Computed values

monoclinic As₂Te₃, lithium interstitial (Liᵢ) by a hydrogen-like model (on r²SCAN+rVV10's band mass) (remark: a hydrogen-like estimate) → donor CTL below the CB minimum 0.00 eV, depth of the defect's deepest level from the nearer band edge 0.00 eV
Ti4MoCo (space group Cmmm) by PBEsol → E_f -0.16 eV atom⁻¹
Zr7GeV16O56 (space group R-3) by r2SCAN → E_f -2.81 eV atom⁻¹
CaV₂O₆ (space group #12), (2 0 -1) surface by r²SCAN+U → H adsorption energy at an anion site -0.64 eV
ZrCl (space group R-3m), (0001) surface by r²SCAN+D4 → workfunction 3.79 eV
M'-LuTaO₄, (1 1 -1) surface by r²SCAN+U → surface energy σ 1.03 J/m2
Li₂CoO₂ (space group #164) by r2SCAN → rigidity modulus 55 GPa, Young's modulus of elasticity 143 GPa
Hf₂InN (space group #194), (0001) surface by RPA, on RPBE's structures → RPA adsorption energy of CO -2.16 eV
Cu₂BeGeSe₄ (space group #82) by r2SCAN → calculated energy band gap 0.61 eV
Cu₂HgIn₂S₅ (space group #20) by r2SCAN → rigidity modulus 24 GPa, Young's modulus of elasticity 64 GPa
BaMgSn2 (space group Pnma) by r2SCAN → rigidity modulus 23 GPa, Young's modulus of elasticity 56 GPa
Sc₅AsSe₄ (space group #87) by r2SCAN → cell volume per atom 20.4 A^3/atom